Calculated properties

| Crystal | Symmetry | Case | Functional | E_form [eV atom⁻¹] | observed |
|---|---|---|---|---|---|
| CaSb | #194 | - | DFT-r2SCAN | -1.10 | - |
| Ta3WC3 | #160 | - | DFT-r2SCAN | -0.55 | - |
| MgHf2Ti2Hg4B4 | #164 | - | DFT-PBEsol | -0.59 | - |
| Zr6Ni20P13 | P-6 | - | DFT-r2SCAN | -0.94 | - |
| MgS2 | #205 | - | DFT-r2SCAN | -1.11 | - |
| Bi2GeO5 | #36 | - | DFT-r2SCAN | -1.53 | - |
| Sr-gehlenite (Sr2Al2SiO7) | #113 | - | DFT-r2SCAN | -3.30 | formation enthalpy = -941.83 kcal/mol, or -3.4035 eV/atom (298 K) |
| Mo7C3 | #173 | - | DFT-r2SCAN | -0.09 | - |
| Hf2V3Si | P63/mmc | - | DFT-PBEsol | -0.33 | - |
| TiO2(H) | - | - | DFT-r2SCAN | -3.26 | TiO2 (rutile, P42/mnm): formation enthalpy = -218 kcal/mol (298 K) |
| Ta2Ni3Ge | #194 | - | DFT-r2SCAN | -0.36 | - |
| Mg2Pd2Si | #15 | - | DFT-r2SCAN | -0.61 | - |
| Ta3N | #182 | - | DFT-r2SCAN | -0.73 | - |
| V4N | #152 | - | DFT-r2SCAN | -0.56 | - |
| TiTa3C2 | #14 | without spin polarization | DFT-r2SCAN | -0.68 | - |
| Ba2TiO4 | #139 | - | DFT-r2SCAN | -3.28 | Ba2TiO4 (P21/c): formation enthalpy = -538 kcal/mol (298 K) |
| Ba(BF4)2 | #118 | - | DFT-r2SCAN | -3.44 | - |
| CoNi2Be3 | P4/mmm | - | DFT-r2SCAN | -0.40 | - |
| Mg3AlTe3Br3 | R3 | - | r2SCAN+rVV10 | -1.07 | - |
| Na2FeAlO4 | #4 | - | r2SCAN+U | -2.33 | - |
| BiGaGe7O18 | #113 | - | DFT-r2SCAN | -1.69 | - |
| TaOs4Al3 | #229 | - | DFT-r2SCAN | -0.52 | - |
| Ti3W2B4 | #71 | - | DFT-r2SCAN | -0.78 | - |
| Cd16O3S13 | #115 | - | r2SCAN+rVV10 | -0.85 | - |
| C | #227 | - | DFT-r2SCAN | 0.11 | formation enthalpy = 0.4532 kcal/mol, or 0.01965 eV/atom (diamond, 298 K, relative to graphite) |
| tetragonal SrTiO3 | I4/mcm | - | DFT-PBEsol | -3.25 | SrTiO3 (Pm-3m): formation enthalpy = -400.9 kcal/mol (298 K) |
| CaCo2O4 | #11 | - | DFT-r2SCAN | -1.95 | - |
| Sc4Ta2W2Co11 | #166 | - | DFT-r2SCAN | -0.18 | - |
| FeAl | #123 | - | DFT-r2SCAN | -0.20 | FeAl (B2, Pm-3m): formation enthalpy = -50 kJ/mol |
| LiHf2Rh | #225 | - | DFT-PBEsol | -0.32 | - |
| Tl3Sr2YO8 | P21/m | - | DFT-r2SCAN | -2.02 | - |
| Sc2O3 | R-3c | - | DFT-r2SCAN | -3.82 | Sc2O3 (Ia-3): formation enthalpy = -1909.9 kJ/mol (298 K) |